With CHGNet 0.3.0 (machine-learned potential), we obtain for NiPtSi$_{2}$ [P2$_{1}$, No. 4] (+3% biaxial strain in the (001) plane) an elastic strain energy of 5.037 meV atom⁻¹ and an average in-plane normal stress (+ tensile, − compressive) of 1.859 GPa.